formula & system & functional & remark & Al 2p3/2 binding energy shift relative to the substrate peak [eV] \\
\hline
bare (0001) surface of α-Al$_{2}$O$_{3}$ & surface Al atom (bonded to 3 O, and to Cl of the adsorbate; 0.5 Å above the adsorbate-free surface's top heavy atom) beside reacted GeCl4 (split into Cl3Ge (on Al and O) and Cl (on Al)), coverage 0.73 per nm² & HSE06 ΔSCF on r²SCAN+rVV10 geometries & its lab check passed, but had no case like this; other products may be lower & -0.80 \\